CaCdO2 (P4/mmm) (same cell size and shape as CaCuO2) was studied in DFT-PBE (remark: doubtful: the k-mesh, or the interpolation on it, may be too coarse), where its density of states within about 0.2 eV of the Fermi level equals 0.144 states/eV per atom.
Within DFT (LDA), a sheet of YZrCl2 (+2.4% biaxial strain in its plane) is found to have a density of states within about 0.2 eV of the Fermi level of 0.952 states/eV per atom.
As measured, CsCrCl3 (phase not stated) has an ordered moment of 3.2 μB (for Cr, neutron diffraction). alpha-CsCrCl3 (P63/mmc) (spins ferromagnetic) was studied in DFT (LDA), where its density of states within about 0.2 eV of the Fermi level equals 0.638 states/eV per atom, its spin polarisation near the Fermi level equals 100 % and its largest spin moment on one atom equals 3.647 μB.
AlV (P-6m2) (-0.75% equibiaxial strain in (0001)) was studied in DFT-PBEsol, where its density of states within about 0.2 eV of the Fermi level equals 0.674 states/eV per atom, its energy relative to the unstrained cell equals 1.832 meV/atom and its mean in-plane stress, positive in tension equals -2.728 GPa.
BaSrIrO4 (I4mm) (+0.8% equibiaxial strain in (001)) was studied in vdW-DF-C09, where its density of states within about 0.2 eV of the Fermi level equals 0.545 states/eV per atom.
TiWO5 (Amm2) (-2.4% equibiaxial strain in (001)) was studied in DFT-r2SCAN (remark: doubtful), where its density of states within about 0.2 eV of the Fermi level equals 0.058 states/eV per atom.
MoPtSe4 (P2/m) was studied in r2SCAN+rVV10, where its density of states within about 0.2 eV of the Fermi level equals 0.593 states/eV per atom.
Within DFT-PBE, hcp Ru (P63/mmc) (+2.25% biaxial strain in the (10-10) plane) is found to have a density of states within about 0.2 eV of the Fermi level of 0.893 states/eV per atom, a mean Fermi velocity of 6.010 10⁵ m/s, an energy relative to the unstrained cell of 27.02 meV/atom and a mean in-plane stress, positive in tension of 13.48 GPa.
Within SCAN, gallium (Ga) (I-43d) (under uniaxial strain of +1.6% in the [111] direction) is found to have a density of states within about 0.2 eV of the Fermi level of 0.380 states/eV per atom.
Within DFT-PBE, a free-standing 2D crystal of LaCBr (same cell size and shape as YCBr) is found to have a density of states within about 0.2 eV of the Fermi level of 0.277 states/eV per atom.
Within DFT-PBEsol, magnesium plumbide (Mg2Pb) (Fm-3m) (at 2 GPa) is found to have a density of states within about 0.2 eV of the Fermi level of 0.079 states/eV per atom.
Hf4CN3 (Pm-3m) (+1% biaxial strain in the (001) plane) was studied in DFT-r2SCAN, where its density of states within about 0.2 eV of the Fermi level equals 0.262 states/eV per atom, its energy relative to the unstrained cell equals 4.529 meV/atom and its mean in-plane stress, positive in tension equals 6.279 GPa.
Ta2NbSi6 (C222) (+2% biaxial strain in the (001) plane, other dimensions held) was studied in DFT-PBE (remark: doubtful: the average over energy may be far from the value at the Fermi level itself, and can even change the other way), where its density of states within about 0.2 eV of the Fermi level equals 0.362 states/eV per atom.
Within r2SCAN+rVV10, CoSnH3 (Cmcm) is found to have a density of states within about 0.2 eV of the Fermi level of 0.424 states/eV per atom.
TaMoS4 (P-6m2) (-3.6% equibiaxial strain in (0001)) was studied in DFT-PBE, where its density of states within about 0.2 eV of the Fermi level equals 0.387 states/eV per atom.
CaCuOS (Pmmm) was studied in DFT-PBE (remark: doubtful), where its density of states within about 0.2 eV of the Fermi level equals 0.255 states/eV per atom.
Within DFT-PBEsol, CoPb3S4 (Cmmm) (remark: not the ground state) is found to have a density of states within about 0.2 eV of the Fermi level of 0.544 states/eV per atom, a spin polarisation near the Fermi level of -58.68 % and a largest spin moment on one atom of 2.052 μB.
Within DFT-r2SCAN, Ta2W2CN3 (Imm2) ([100] axis strained by +2.4%, remaining dimensions unchanged) is found to have a density of states within about 0.2 eV of the Fermi level of 0.239 states/eV per atom, an energy relative to the unstrained cell of 12.48 meV/atom and a uniaxial stress, positive in tension of 15.57 GPa.
HfZrCN (R3m) (-1% equibiaxial strain in (0001)) was studied in DFT-PBE (remark: doubtful: the k-mesh, or the interpolation on it, may be too coarse), where its density of states within about 0.2 eV of the Fermi level equals 0.244 states/eV per atom and its mean Fermi velocity equals 8.357 10⁵ m/s.
Within DFT-PBE, WMn2Al (Fm-3m) is found to have a density of states within about 0.2 eV of the Fermi level of 0.741 states/eV per atom, a mean Fermi velocity of 2.314 10⁵ m/s, a spin polarisation near the Fermi level of -77.09 % and a largest spin moment on one atom of 0.613 μB.
ilmenite-type silver bismuthate was studied in DFT (LDA), where its density of states within about 0.2 eV of the Fermi level equals 0.713 states/eV per atom.
Within DFT-PBEsol, AgAuSn8 (C222) (same cell size and shape as NiAuSn8) is found to have a density of states within about 0.2 eV of the Fermi level of 0.434 states/eV per atom.
Within PBEsol+U, LaRu2Ge2 (I4/mmm) (same cell size and shape as HoRu2Ge2) is found to have a density of states within about 0.2 eV of the Fermi level of 0.462 states/eV per atom.
Fe2AsCl (P-6m2) was studied in DFT-PBEsol, where its density of states within about 0.2 eV of the Fermi level equals 0.955 states/eV per atom, its mean Fermi velocity equals 1.931 10⁵ m/s, its spin polarisation near the Fermi level equals -47.62 % and its largest spin moment on one atom equals 1.868 μB.
Within DFT-r2SCAN, Zr5TaC4 (P3m1) is found to have a density of states within about 0.2 eV of the Fermi level of 0.500 states/eV per atom.
TiMo3 (Cmmm) was studied in DFT-r2SCAN, where its density of states within about 0.2 eV of the Fermi level equals 0.837 states/eV per atom and its mean Fermi velocity equals 4.493 10⁵ m/s.
Within PW91, Ag5CuBi2 (Pmm2) is found to have a density of states within about 0.2 eV of the Fermi level of 0.387 states/eV per atom.
FeB-type titanium monoboride was studied in DFT-r2SCAN, where its density of states within about 0.2 eV of the Fermi level equals 0.447 states/eV per atom.
ZrRuGe2Si2 (C2) ([010] axis strained by -3%, remaining dimensions unchanged) was studied in DFT-PBE (remark: doubtful: the average over energy may be far from the value at the Fermi level itself, and can even change the other way), where its density of states within about 0.2 eV of the Fermi level equals 0.270 states/eV per atom.
Ag2CuSn (P2_1/m) (-2.25% equibiaxial strain in (010)) was studied in DFT-PBEsol, where its density of states within about 0.2 eV of the Fermi level equals 0.251 states/eV per atom, its energy relative to the unstrained cell equals 7.732 meV/atom and its mean in-plane stress, positive in tension equals -3.131 GPa.
VW4C5 (P-6m2) was studied in DFT-PBEsol, where its density of states within about 0.2 eV of the Fermi level equals 0.318 states/eV per atom.
titanium disulfide (TiS2) (P-3m1) (under uniaxial strain of -1.2% in the [1-100] direction) was studied in GFN1-xTB (tight binding) (remark: doubtful: it relaxed to a cell whose proportions differ from the given one's by over 8%), where its density of states within about 0.2 eV of the Fermi level equals 0.338 states/eV per atom, its mean Fermi velocity equals 1.020 10⁵ m/s, its energy relative to the unstrained cell equals 0.574 meV/atom and its uniaxial stress, positive in tension equals -1.176 GPa.